First-principles data

Crystal & Space group & System & Method & Remark & Result \\
\hline
H$_{2}$O on Al/Rh-terminated RhAl(110) & - & - & rev-vdW-DF2 & - & shortest bond from adsorbate O to surface Al 2.08 Å; O-H bond length within the adsorbate 0.98 Å \\
CuAl$_{2}$ (copper dialuminide) & I4/mcm, #140 & isolated [100] wire in vacuum, 0.8 nm in diameter,, wire stoichiometry Al$_{14}$Cu$_{7}$, 21 atoms in the 1D unit cell, temperature 300 K, axial current flow & RPBE on rescaled r2SCAN geometries & not checked against measurements & ballistic conductance 4.70 G₀; ballistic conductance per cross-sectional area 0.695 ×10¹⁵ S/m²; ratio to the bulk's ballistic conductance per area 0.737; ratio to the bulk's conductivity (at the same constant relaxation time) 0.551 \\
aqueous-phase reaction of two molecules of HF with the Si model cluster Si(SiH$_{3}$)$_{2}$(OH)-SiH$_{3}$ that breaks the Si–Si bond & - & 3 additional explicit water molecules, 1 M preassociated etchant, associative pathway & B3LYP-D4/C-PCM & this method missed its lab check & Gibbs energy rise at 25 °C (between the two points that set ωB97M-V's barrier) 122.5 kJ/mol \\
gas-phase dissociative ionization e⁻ + MoCpH(CO) → MoH(CO)⁺ + Cp + 2 e⁻ & - & - & ωB97M-V//ωB97X-D3(BJ) & not checked against measurements & thermochemical threshold energy at 0 K 10.95 eV \\
beta-silicon nitride & - & Fe$_{i}$, charge -2, spin 1, about Cs symmetry, nucleus: Si with 4 N at 1.79 to 1.89 Å and 1 Fe at 2.29 Å, 2.29 Å from the atom with the most spin, mean of 2 alike & r2SCAN on HSE06 geometries & the isotropic part lacks core polarization & isotropic ²⁹Si hyperfine coupling a 55.3 MHz; axial ²⁹Si hyperfine coupling b (A∥ = a + 2b) 1.77 MHz \\
a-In-Zn-O (cation ratio In:Zn = 1:2) & - & Zn atom (bonded to 4 O at 1.96 to 2.03 Å), quenched sample no. 2, free of defects & r²SCAN & such values missed their lab check; a learned potential made the glass & quadrupole coupling C_Q of ⁶⁷Zn -10.4 MHz; field-gradient asymmetry η 0.09 \\
IrAl & Pm$\bar{3}$m, #221 & (2 1 0) surface plane, outer planes as cut: Ir/Al/Ir/Al at depths of 0.0/0.7/1.3/2.0 Å & optB88-vdW//rev-vdW-DF2 & not checked against measurements & surface energy (at mid-range chemical potentials) 2.60 J/m2 \\
SiO$_{2}$ (amorphous, densified) & - & one NO molecule, most stable site in a single supercell, center 2.51 Å from the nearest unperturbed host atom, shortest guest–host distance d(N–O) = 2.57 Å, static & r2SCAN+rVV10 & the glass is a bond-switching model; the search can miss sites where the gas takes an electron or reacts & Bader charge of the molecule -0.04 e; share of the free molecule's spin that stays on it 0.97; bond length in the molecule 1.167 Å; largest displacement of an atom of the glass 0.20 Å; strain energy of the glass 0.09 eV \\
amorphous In-Ga-Zn-O (In:Ga:Zn = 2:1:2) & - & O atom (neighbours Ga at 1.83 Å (which has 4 O), Ga at 1.86 Å (3 O), Zn at 1.93 Å (4 O); 2.71 Å from the defect) at an O vacancy (charge 0; the missing O was bonded to 3 In and 1 Ga; nearest metals Ga at 1.8 Å, In at 2.0 Å, In at 2.4 Å, In at 2.5 Å and Ga at 3.5 Å), 1 eV broadening, energies calibrated against the measured ZnO peak & LAK with a full core hole on r2SCAN geometries & such values missed their lab check; a learned potential made the glass & onset of the O K-edge absorption (where the cross-section reaches 0.25 Mb) 532.32 eV; centroid of the O K-edge absorption (over 528 to 548 eV) 539.14 eV; peak energy of the O K-edge absorption (1st of 4 peaks) 534.7 eV; peak energy of the O K-edge absorption (2nd of 4 peaks) 538.3 eV; peak energy of the O K-edge absorption (3rd of 4 peaks) 540.4 eV; peak energy of the O K-edge absorption (4th of 4 peaks) 543.7 eV \\
an N dangling bond (backed by three Ga) with O in place of the N near the interface of Al2SiO5 on GaN(0001) & - & 1.2 Å into the GaN from interface 2, the N face, (000-1), of GaN against Al2SiO5 & r²SCAN & one site in one model; shallow levels aren't counted & stable charge with the Fermi level at the VBM of GaN 1 e; stable charge with the Fermi level at the CBM of GaN 0.00 e \\
gaseous RhI4⁻ & - & anion of: rhodium tetraiodide & ωB97M-V//ωB97X-D3(BJ) & a ground state's spin is unsure & ground-state spin multiplicity 1 \\
brookite TiO2 with 1 Al for Ti and 1 Ta for Ti in 8 formula units & - & most stable configuration found, fully relaxed cell & r2SCAN+rVV10 & this method missed its lab check; these methods wrongly put other TiO2 phases below rutile; the brookite cell's phonons weren't tested & energy relative to the rutile phase -13.7 meV per formula unit \\
underdense amorphous InGaZnO$_{4}$ of density 5.24 g/cm³ & - & Zn atom (with a share of the trapped electrons; neighbours O at 1.95, 1.97 and 1.99 Å; nearest metal Ga at 2.44 Å; 1.52 Å from the defect) at an O vacancy (charge 0; the missing O was bonded to 2 Ga and 1 Zn; nearest metals Zn at 1.5 Å, Ga at 1.5 Å, Ga at 2.6 Å, In at 3.3 Å and In at 3.8 Å) & LAK on r2SCAN geometries & such values missed their lab check; a learned potential made the glass; includes a lasting rearrangement of the glass & quadrupole coupling C_Q of ⁶⁷Zn 6.6 MHz; field-gradient asymmetry η 0.52 \\
InMe3 adsorbed on a free monolayer of MoS2 & - & molecular adsorption, coverage 0.72 nm⁻² & RPA+rSE@PBEsol//r2SCAN+rVV10 & not checked against measurements & adsorption energy (negative if bound) -0.57 eV \\
surface obtained by adding 4.8 H atoms per nm² to bare Mo(110) & - & recoil ejection of Mo from the surface, kick along the outward normal to the Mo atom, which has 10 Mo-Mo and 2 Mo-H bonds to the surface and lies 1.10 Å below the highest atom, 0.84 nm² cell at 0 K, one trajectory after a recoil of 8.122 eV & r2SCAN molecular dynamics & - & kinetic energy of the Mo along the normal (at 139.39 fs) 0.90 eV; kinetic energy of the Mo along the normal (at 181.19 fs) 0.60 eV \\
B in place of one Si atom in the top plane of the Si/Ti-terminated Ti5Si3(0001) surface & - & - & rev-vdW-DF2 & this method missed its lab check on pure metals & substitution energy (B taken from gaseous BH3 minus 3/2 H2, Si returned to solid Si) 0.16 eV; segregation energy (from the like site 5.1 Å deep, negative if this site is favored) 0.06 eV \\
WC (tungsten carbide) & P$\bar{6}$m2, #187 & vacancy-mediated silicon diffusion, substitutional on the W site, paired with V_W & PBEsol on r2SCAN geometries & the same calculation in r2SCAN missed its lab check & activation energy of diffusion at a fixed vacancy concentration 2.81 eV \\
NH adsorbed on the Ru(0001)(2×2)-O surface with O in hcp hollows at 1/4 ML & - & molecular adsorption, coverage 0.99 nm⁻² & r2SCAN+rVV10 & - & net Bader charge on the adsorbate -0.62 e; work function change on adsorption -0.24 eV; magnitude of the adsorbate's Hirshfeld spin moment 0.00 μB \\
the gas-phase dissociation RuH(CO) → Ru(CO) + H & - & - & ωB97M-V//ωB97X-D3(BJ) & not checked against measurements & bond dissociation energy at 0 K 2.80 eV \\
Si-terminated IrSi(011) surface with one Si atom at 1.5 Å depth replaced by Ti & - & cell edges b₀ < a₀ < c₀ & rev-vdW-DF2 & this method missed its lab check on pure metals; a whole plane shifted sideways, so it may depend on the slab's size & substitution energy (Ti taken from solid Ti, Si returned to solid Si) 0.30 eV \\
GaN (wurtzite), In content 4.17% of cation sites & - & fully relaxed, one Ga$_{46}$In$_{2}$N$_{48}$ SQS, uniform switching through the layered hexagonal (P6_3/mmc) structure & PBEsol & not checked against measurements & switching barrier 462.0 meV per formula unit; energy of the reversed state relative to the start, with the dopants left in place 0.0 meV per formula unit; spontaneous polarization (half the charge switched along c) 132.5 μC/cm² \\
Si(NH$_{2}$)$_{3}$–N(CH$_{3}$)SiH$_{3}$ + H$_{3}$O⁺(aq) (Si–N acid hydrolysis, SiCN cluster model) & - & microsolvated by 3 extra waters, 1 mol/L etchant, associative route & PBE0-D3(BJ)/SMD//B3LYP-D4 & this method missed its lab check & Gibbs energy of the third intermediate relative to the separated reactants (adduct, 25 °C) -79.6 kJ/mol; Gibbs energy of the fourth transition state relative to the separated reactants (Si-O forms and 2 H transfers, 25 °C) -13.6 kJ/mol; Gibbs energy of the fourth intermediate relative to the separated reactants (adduct, 25 °C) -86.7 kJ/mol; Gibbs energy of the fifth intermediate relative to the separated reactants (adduct, 25 °C) -58.5 kJ/mol; Gibbs energy of the sixth transition state relative to the separated reactants (H transfer, 25 °C) -57.4 kJ/mol; Gibbs energy of the sixth intermediate relative to the separated reactants (adduct, 25 °C) -62.5 kJ/mol \\
an isolated pair of neutral Lu and Tl atoms & - & lowest electronic state found, head-on collision, by centre-of-mass energy & scalar-relativistic LDA & not checked against measurements; lacks spin-orbit coupling, which matters here & distance of closest approach (at 1 eV) 2.153 Å; distance of closest approach (at 3 eV) 2.034 Å; distance of closest approach (at 10 eV) 1.812 Å; distance of closest approach (at 30 eV) 1.556 Å; distance of closest approach (at 100 eV) 1.262 Å \\
TiSi$_{2}$ (titanium disilicide) & Fddd, #70 & Rh$_{Si}$ & RPBE on r2SCAN geometries & not checked against measurements & solution energy (against bulk Rh and bulk Si) 0.81 eV \\
the gas-phase dissociation BiBr → Bi + Br & - & - & B2GP-PLYP-D3(BJ)//ωB97X-D3(BJ) & not checked against measurements & bond dissociation energy at 0 K 2.65 eV \\
3C polytype of SiC (F-43m) with arsenic substituting for 6.25% of the carbon at a dopant density of 3.0×10²¹ cm⁻³ & - & without spin-orbit coupling, periodic arrangement of neutral dopant atoms, undoped bulk r2SCAN cell dimensions & LAK on r2SCAN geometries & not checked against measurements & band velocity relative to the undoped band's (corrected for the array's band folding, at the Fermi surface) 1.05; spectral weight kept by the unfolded band (at the Fermi surface) 76 %; share of the band on As (at the Fermi surface) 5.1 %; share of the band on the replaced atom before doping (at the Fermi surface) 1.4 % \\
clean W(110) surface & - & Hf(NO3)4 adsorbed on a full inhibitor layer of acetic acid (bound by AcOH → C2H3O2* + ½ H2; 7.4 per nm²), less one molecule per cell,, 1.48 nm² periodic slab, gas held at 10 Pa & transition-state theory on r2SCAN+rVV10 & not checked against measurements; the adsorbed precursor is ionized, so this holds only at about one per cell; with estimated vibrations & log10 of the equilibrium fractional coverage by the intact molecule, ignoring reactions (250 °C) -4.4 \\
amorphous In-Ga-Zn-O (In:Ga:Zn = 1:2:1) & - & O atom (bonded to 2 Ga and 1 Zn; 3.06 Å from the defect) at interstitial H (charge +1; as a hydroxyl; nearest metals Ga at 2.5 Å, In at 2.7 Å, Zn at 2.7 Å, In at 2.9 Å and Ga at 2.9 Å) & HSE06 on r2SCAN geometries & such values missed their lab check; a learned potential made the glass & quadrupole coupling C_Q of ¹⁷O 5.34 MHz \\
polar orthorhombic (Pca21) HfO2 with Mo on 12.5% of the cation sites and compensating vacancies on 6.25% of the cation sites & - & stress-free, one quasi-random Hf26Mo4O64 cell & r2SCAN+rVV10 & not checked against measurements & mean optical permittivity 4.99 \\
the gas-phase dissociative electron attachment e⁻ + Mg(NEt2)(OH) → Mg(OH) + NEt2⁻ & - & - & B2GP-PLYP-D3(BJ)//ωB97X-D3(BJ) & not checked against measurements & thermochemical threshold energy at 0 K 2.32 eV \\
the second transition state in the aqueous cleavage of the Si-H bond of Si(OSiH3)3-H (a cluster model of silicon's native oxide) by water (helped by H3PO4) & - & 3 further explicit waters, etchant at 1 mol/L, associative path; at this point: Si-H breaks and 2 H transfers & B3LYP-D4/C-PCM & - & Si-H distance (bond to the leaving group) 1.668 Å; magnitude of the imaginary frequency 918 cm-1 \\
(111)-oriented CoSi$_{2}$ with a bare surface ending in the atomic planes Si, Co, Si & - & O atom (bonded to S) of intact adsorbed SOCl2, 0.91 nm⁻² coverage & r2SCAN on r2SCAN+rVV10 geometries & at best metastable, as a reacted form is lower & Bader charge of O (ground state) -1.20 e; Bader charge of O (with the core hole, counting its charge) -0.76 e; adsorbate's gain of Bader electrons with the core hole (which overstates the charge transfer) 0.78 \\